Ca2V3O8 in No. 12 / PBEsol / calculated band gap 0.0 eV
Nb2Te3 in No. 11 / HSE06 / calculated band gap 0.0 eV
(311) fluorite-type PtSn2 surface, film 5.8 angstroms in thickness / HSE06 / calculated band gap 0.0 eV
(110) Sr2Sn2Bi surface in No. 65, film 13.1 angstroms in thickness / HISS / calculated band gap 0.0 eV
Zn3CdSn4As6Sb2 in No. 1 / r²SCAN (remark: doubtful: the gap is so narrow that the bands may be crossed or inverted) / calculated band gap 0.0 eV
RuCo2Cu in I-4m2, (100) surface, 5.3 Å film / HSE06 / calculated band gap 0.0 eV
Sr2BiI, (11-20) film, about 10 Å thick (on the ordered crystal's own axes) / HSE03 / calculated band gap 1.1 eV
(001) K3WS4 surface in No. 217, film 15.2 angstroms in thickness / r²SCAN / calculated band gap 0.0 eV
(0001) MgAg4Al2 surface in No. 166, film 6.9 angstroms in thickness / r2SCAN+rVV10 / calculated band gap 0.0 eV
K2NiF4-type Ca2SiO4 in No. 139 / PBE0 / calculated band gap 6.9 eV
(110) TaRh5Ga4 surface in No. 123, film 6.2 angstroms in thickness / r2SCAN+SOC / calculated band gap 0.0 eV
ordered Cd0.5Hg0.5Te in No. 14, free-standing 2D crystal, N = 3 layers / HSE12 / calculated band gap 1.7 eV
Mn2Rh3Sb in P-3m1, (10-10) surface, 3.8 Å film / HSE06 / calculated band gap 0.0 eV
NaH2I in No. 11, free-standing 2D crystal, N = 2 layers / r2SCAN+D3(BJ) (remark: doubtful: the cell may not be fully relaxed) / calculated band gap 5.3 eV
RbSb in P21/c / optPBE-vdW / calculated band gap 0.7 eV; vs observed: RbSb (phase not stated): band gap 0.88 eV
NiIn6Bi2 in No. 189 / HSE06 / calculated band gap 0.0 eV
GaSeTe in No. 1 / AM05 / calculated band gap 0.7 eV
Mg2Cd4SSe5 in P1 / PBEsol / calculated band gap 1.3 eV
(100) Pd3Zn2O8 surface in No. 12, film 9.4 angstroms in thickness / HSE06 / calculated band gap 3.0 eV
(100) CaMnRuSi2 surface in No. 119, film 6.0 angstroms in thickness / PBEsol / calculated band gap 0.0 eV
CsScS2 in No. 160 / HSE06 / calculated band gap 2.8 eV
(110) Ta4Mo5 surface in No. 139, film 20.3 angstroms in thickness / HSE06 / calculated band gap 0.0 eV
(010) Mg2PdAu6 surface in No. 12, film 3.9 angstroms in thickness / vdW-DF3-opt1 / calculated band gap 0.0 eV
(10-10) BaTiV2O8 surface in No. 164, film 4.8 angstroms in thickness / HSE06 / calculated band gap 1.1 eV
Mg2Ge2PAs3 in No. 1 / PBEsol / calculated band gap 0.9 eV
AgSbSe3 in C2/m / HSE12s / calculated band gap 0.0 eV
(100) TiNbCN surface in No. 12, film 8.7 angstroms in thickness / HSE06 / calculated band gap 0.0 eV
Pt2CoNiAl6 in No. 6 / HSE06 / calculated band gap 0.0 eV
Au4Mg2SiGeS6Se2 in No. 8 / PBE0-1/3 / calculated band gap 2.8 eV
(010) Mg2Rh3In surface in No. 65, film 13.2 angstroms in thickness / r²SCAN / calculated band gap 0.0 eV
MoBr2Cl2 in No. 12 / HSE06 / calculated band gap 0.0 eV
WNi2 in Immm, (110) surface, 4.2 Å film / PBEsol+DMFT / calculated band gap 0.0 eV